{"compound": "CoGeNa2O4", "space_group": "Pmn21, orthorhombic", "system": "neutral O vacancy", "method": "r²SCAN+U", "vacancy-induced Δμ_tot [μ_B]": 0.00}
{"compound": "Ge4Sc2Ta3", "space_group": "P21/c, monoclinic", "system": "neutral Ta vacancy", "method": "r²SCAN", "vacancy-induced Δμ_tot [μ_B]": 0.00}
{"compound": "CaPtAl3", "space_group": "I4mm", "system": "neutral Al vacancy", "method": "r²SCAN", "vacancy-induced Δμ_tot [μ_B]": 0.00}
{"compound": "Ca6TiO8", "space_group": "Fm-3m", "system": "neutral O vacancy", "method": "r²SCAN", "vacancy-induced Δμ_tot [μ_B]": 0.00}
{"compound": "Ba2O9Ta5", "space_group": "P4/mmm, tetragonal", "system": "neutral O vacancy", "method": "r²SCAN", "vacancy-induced Δμ_tot [μ_B]": 0.99}
{"compound": "NScTi", "space_group": "Pnma, orthorhombic", "system": "neutral N vacancy", "method": "r²SCAN", "vacancy-induced Δμ_tot [μ_B]": 0.14}
{"compound": "silver molybdate", "space_group": "Fd-3m, cubic", "system": "neutral O vacancy", "method": "r²SCAN", "vacancy-induced Δμ_tot [μ_B]": 0.00}
{"compound": "MgMnNiO12Ti4Zn", "space_group": "P1, triclinic", "system": "neutral Ti vacancy", "method": "r²SCAN+U", "vacancy-induced Δμ_tot [μ_B]": 0.00}